Simulation summary

* moissanite-6H (SiC), (0001) in-plane biaxial strain of +2.4%, no out-of-plane cell relaxation: GW (G0W0 from HSE06) calculated smallest direct gap 4.391 eV [measured: unstrained SiC (3C, F-43m): smallest direct gap 6.0 eV (298 K)]
* Mg5Se2Te3 (R3m): HSE06 calculated band gap 2.6 eV